DFT results

a Si dangling bond (backed by three N) with added Cl near the interface of SiO2 on Si3N4, 6.8 Å into the amorphous Si3N4 from interface 1; r2SCAN meta-GGA (remark: one site in one model; shallow levels aren't counted; a lower structure may be missing); thermodynamically stable charge state for all Fermi levels in the gap of amorphous Si3N4 0.00 e